DFT results

Mn2SiC in R-3m, double counting: fixed, bands: r2scan, kelvin: 600 by r²SCAN+DMFT at 600 K with a fixed double counting, paramagnetic -> E_g (DMFT, paramagnetic) 0.0 eV, maximum persistent local magnetic moment along one axis in the paramagnetic state (DMFT) 0.80 Bohr magnetons, largest instantaneous local magnetic moment along one axis from DMFT 2.06 Bohr magnetons
Cr8B in #63 by r2SCAN -> site magnetic moment (max.) 2.46 Bohr magnetons, saturation magnetic polarisation J_s 0.00 T, abs((N_↑ − N_↓)/(N_↑ + N_↓)) at E_F 0.00 %
U2Ir3Ga in #57 by r2SCAN -> total magnetic moment per atom 0.00 μ_B/atom
Cu3AgPO2 in P1 by r²SCAN+rVV10 -> average volume per atom 13.2 Å³/atom
Sr2Cu2IrO5 in #15 by r2SCAN -> average volume per atom 13.8 Å³/atom
HfZr2 in P63/mmc by r2SCAN -> average volume per atom 23.1 Å³/atom
C30H10O2N10S12 in #2, (102)-oriented surface by r²SCAN+rVV10 -> surface energy per unit area 0.19 J/m2
CaCdVO3Te in #11 by r2SCAN (remark: the magnetic order is undecided) -> site magnetic moment (max.) 0.72 Bohr magnetons, saturation magnetic polarisation J_s 0.08 T, FM stabilisation energy against the most favourable competing order 0.0 meV per magnetic atom
Mn3Fe8O16 in #40 by r²SCAN+U -> calculated density 4.84 g/cm3, energy above the convex hull of competing phases 45 meV/atom
MgNiFeSnSe4 in #63 by r²SCAN+rVV10 (remark: the magnetic order is undecided) -> total magnetic moment per atom 0.41 μ_B/atom
Ti2TcO6 in P2/m by r2SCAN -> ΔH_f -2.76 eV/atom
NiAs-type CoSb in #194 by r2SCAN -> ΔH_f -0.03 eV/atom [experiment: formation enthalpy = -41.8 kJ/mol (γ)]
NiHfSe4 in #62 by r²SCAN+rVV10 -> ΔH_f -0.79 eV/atom
Cr2Te3 in #194 by r²SCAN+rVV10 -> calculated density 6.42 g/cm3, cohesive energy of the solid 3.43 eV/atom, electronic DOS g(E_F) 0.196 per eV per atom [experiment: Cr2Te3 (P-31c): density = 7 g/cm³]
SbAs in #166 by r2SCAN -> B_0 23 GPa
VFeRuSi in #216 by r2SCAN -> site magnetic moment (max.) 1.91 Bohr magnetons, saturation magnetic polarisation J_s 0.00 T, abs((N_↑ − N_↓)/(N_↑ + N_↓)) at E_F 0.00 %, FM stabilisation energy against the most favourable competing order -76 meV per magnetic atom
Cm in #194 by r2SCAN -> site magnetic moment (max.) 7.26 Bohr magnetons, saturation magnetic polarisation J_s 0.00 T, abs((N_↑ − N_↓)/(N_↑ + N_↓)) at E_F 0.00 %, FM stabilisation energy against the most favourable competing order -105 meV per magnetic atom
Mn2SiO4 in #122, (001)-oriented surface by r2SCAN -> surface energy per unit area 1.15 J/m2
dry ice (CO2), (111)-oriented surface by r²SCAN+rVV10 -> surface energy per unit area 0.13 J/m2
Y2Mo3N6 in #189 by r2SCAN -> calculated density 7.01 g/cm3, cohesive energy of the solid 6.00 eV/atom
Pt12(BF4)(PO4)(SO4)10 in #3, (100)-oriented surface by r2SCAN (remark: may be polar) -> surface energy per unit area 0.61 J/m2
Ag2Cu3O6 in C2/m by r2SCAN (remark: the magnetic order is undecided) -> site magnetic moment (max.) 0.18 Bohr magnetons, saturation magnetic polarisation J_s 0.08 T, abs((N_↑ − N_↓)/(N_↑ + N_↓)) at E_F 40 %, FM stabilisation energy against the most favourable competing order 0.0 meV per magnetic atom
Rh4Sb3As in #6 by r2SCAN -> calculated density 9.87 g/cm3, cohesive energy of the solid 4.54 eV/atom, electronic DOS g(E_F) 0.399 per eV per atom
Co3MnSe4 in I4/mmm by r²SCAN+rVV10 -> calculated min. direct gap 0.42 eV
PdRuMoO6 in #2 by r2SCAN (remark: the magnetic order is undecided) -> site magnetic moment (max.) 1.00 Bohr magnetons, saturation magnetic polarisation J_s 0.23 T, abs((N_↑ − N_↓)/(N_↑ + N_↓)) at E_F 78 %, FM stabilisation energy against the most favourable competing order 1 meV per magnetic atom
Sn3Bi2 in #139 by r²SCAN+rVV10 -> average volume per atom 28.5 Å³/atom
MoAgAsS in R3m by AFQMC on cohesion (with the RPA's size correction) -> auxiliary-field QMC cohesive energy E_coh 4.33 eV/atom, fraction of the cohesive energy due to electron correlation 83 %
In2AsN in #143 by r²SCAN+rVV10 -> ΔH_f -0.18 eV/atom
Ta4Si3 in #220, (611)-oriented surface by r2SCAN -> surface energy per unit area 2.00 J/m2
Ta3CoB4 in Pmmn by r2SCAN -> ΔH_f -0.71 eV/atom
BaMn3Se4 in Cm by r2SCAN -> calculated density 4.73 g/cm3, energy above the convex hull of competing phases 18 meV/atom, cohesive energy of the solid 4.03 eV/atom
Mg2Ti(CN2)N2 in Pm by r²SCAN+rVV10 -> ΔH_f -1.14 eV/atom